DFT results

A C atom (in a molecule with no bond to the surface; bonded to O and 2 C; one of 6 alike) of intact adsorbed Ir(acac)3 on hydroxylated α-Al2O3(0001) (15.3 bridging OH/nm²) (areal coverage of 0.73 per square nanometer) was studied in r2SCAN+rVV10, where its C–O bond length equals 1.28 Å, its shortest C–C bond length equals 1.40 Å, its longest C–C bond length equals 1.50 Å and its height along the surface normal, measured from the adsorbate-free slab's topmost heavy atom equals 5.9 Å.
Within RPBE at r2SCAN's lattice, an Y_Hf-C_O pair in monoclinic HfO2 (space group P21/c, #14) (q = +2, 3-coordinate O site, point group C1) is found to have a defect bond length d_C-O (shortest) of 1.379 Å.